Simulation summary

low-density a-InGaZnO4 model with ρ = 5.24 g·cm⁻³, In atom (neighbours O at 2.11, 2.12 and 2.20 Å; nearest metal Zn at 2.98 Å; 2.15 Å from the defect) with the most spin in its sphere at an O vacancy holding one H (charge 0; as H on metal; the missing O was bonded to 1 In and 2 Zn; nearest metals Zn at 1.6 Å, Zn at 2.0 Å, In at 2.1 Å, Zn at 3.8 Å and In at 4.0 Å)
functional: r2SCAN
remark: not checked against measurements; a learned potential made the glass; it may ionize in a larger cell; this method's Ga and In couplings were 30 to 70% too small in two measured radicals; the isotropic part lacks core polarization; this form is never the stable one in HSE06
isotropic ¹¹⁵In HFCC: 6545 MHz
principal value of A(¹¹⁵In) with the smallest magnitude: 6483 MHz
principal hyperfine parameter A_ii of ¹¹⁵In (second largest in magnitude): 6484 MHz
strongest principal hyperfine coupling to the indium-115 nucleus: 6668 MHz

amorphous InGaZnO_x (In/Ga/Zn molar ratio 1/4/1), In atom (neighbours O at 2.04, 2.07, 2.08 and 2.08 Å; nearest metal Ga at 3.37 Å; 4.01 Å from the defect) at an O vacancy with one H 2.2 Å away (charge 0; as H on metal; the missing O was bonded to 3 Ga; the metals nearest to the vacant site are Ga at 1.6 Å, Ga at 1.7 Å, Ga at 2.4 Å, Ga at 3.7 Å and Ga at 3.7 Å)
functional: HSE06 on r2SCAN geometries
remark: not checked against measurements; a learned potential made the glass; this method's Ga and In couplings were 30 to 70% too small in two measured radicals; the isotropic part lacks core polarization; this form is never the stable one in HSE06
isotropic ¹¹⁵In HFCC: 11.4 MHz
principal value of A(¹¹⁵In) with the smallest magnitude: 11.1 MHz
principal hyperfine parameter A_ii of ¹¹⁵In (second largest in magnitude): 11.3 MHz
strongest principal hyperfine coupling to the indium-115 nucleus: 11.7 MHz

amorphous In-Ga-Zn oxide (In:Ga:Zn = 5:1:6), metal with the most spin at an O vacancy (charge +1)
functional: HSE06 on r2SCAN geometries
remark: not checked against measurements; a learned potential made the glass; this method's Ga and In couplings were 30 to 70% too small in two measured radicals; the isotropic part lacks core polarization; such forms are almost never the stable ones; most sites may ionize in a larger cell; some sites aren't minima in HSE06; some sites have a separate and much higher structure than the next lower charge's
isotropic hyperfine coupling constant of ¹¹⁵In, mean over 11 sites where the atom is In: 2939 MHz
minimum isotropic ¹¹⁵In hyperfine coupling constant among 11 sites where that atom is In: 1511 MHz
highest ¹¹⁵In Fermi contact hyperfine coupling over 11 sites where the metal in question is In: 4762 MHz
spread (1σ) of the ¹¹⁵In Fermi contact coupling constant over 11 sites where that is In: 965 MHz
a_iso(¹¹⁵In), mean of 7 sites with 4 O bonded: 2463 MHz

amorphous InGaZnO_x (In/Ga/Zn molar ratio 10/1/1), In atom (neighbours O at 2.00, 2.08, 2.09, 2.15 and 2.59 Å; nearest metal Zn at 3.06 Å; 3.72 Å from the defect) at an O vacancy (charge +1; the missing O was bonded to 3 In; nearest metals In at 2.2 Å, In at 2.3 Å, In at 2.8 Å, Zn at 3.6 Å and In at 3.7 Å)
functional: HSE06 on r2SCAN geometries
remark: not checked against measurements; a learned potential made the glass; it may ionize in a larger cell; this method's Ga and In couplings were 30 to 70% too small in two measured radicals; the isotropic part lacks core polarization; this form is never the stable one in HSE06
isotropic ¹¹⁵In HFCC: 75.9 MHz
principal value of A(¹¹⁵In) with the smallest magnitude: 74.7 MHz
principal hyperfine parameter A_ii of ¹¹⁵In (second largest in magnitude): 75.7 MHz
strongest principal hyperfine coupling to the indium-115 nucleus: 77.3 MHz

amorphous In-Zn oxide (In:Zn = 1:5), In atom (neighbours O at 2.06, 2.14, 2.14 and 2.27 Å; H at 1.81 Å; nearest metal Zn at 3.00 Å; 1.81 Å from the defect) at an O vacancy holding one H (charge 0; as H on metal; the missing O was bonded to 3 In; nearest metals In at 2.1 Å, In at 2.2 Å, In at 2.8 Å, In at 3.5 Å and Zn at 3.6 Å)
functional: r2SCAN
remark: not checked against measurements; a learned potential made the glass; it may ionize in a larger cell; this method's Ga and In couplings were 30 to 70% too small in two measured radicals; the isotropic part lacks core polarization; this form is never the stable one in HSE06
isotropic ¹¹⁵In HFCC: -27.3 MHz
principal value of A(¹¹⁵In) with the smallest magnitude: -15.3 MHz
principal hyperfine parameter A_ii of ¹¹⁵In (second largest in magnitude): -32.7 MHz
strongest principal hyperfine coupling to the indium-115 nucleus: -34.0 MHz